Simulation summary

the aqueous-phase reaction between Si(NH₂)₃(NHSiF₃) and H₂O forming Si(NH₂)₄ and SiF₃(OH) (1 M undissociated species in pure water, implicit solvent only) was studied in PBE0-D3(BJ)/SMD//B3LYP-D4 (remark: checked against only a few measurements), where its Gibbs energy of reaction at 25 °C equals -16.4 kJ/mol.

Within LC-ωPBE-D3(BJ)/SMD//B3LYP-D4, the aqueous reaction H3PO4 + In(OH)2(NHInCl2(H2O))(H2O) → P(O)(OH)2(OInCl2(H2O)) + In(OH)2(NH2)(H2O) (1 M undissociated species in pure water, implicit solvent only) (remark: checked against only a few measurements) is found to have a Gibbs energy of reaction at 25 °C of -29.2 kJ/mol.

the aqueous-phase reaction between NH₂OH and GeH(OH)(SiH₃)₂ forming GeH(OH)(ONH₂)(SiH₃) and SiH₄ (1 M undissociated species in pure water, implicit solvent only) was studied in r²SCAN-D4/SMD//B3LYP-D4 (remark: checked against only a few measurements), where its Gibbs energy of reaction at 25 °C equals -22.5 kJ/mol.

the aqueous-phase reaction between HF and SiH₂(OH)₂ forming SiHF(OH)₂ and H₂ (1 M undissociated species in pure water, implicit solvent only) was studied in ωB97M-V/C-PCM//B3LYP-D4 (remark: checked against only a few measurements), where its Gibbs energy of reaction at 25 °C equals -132.3 kJ/mol.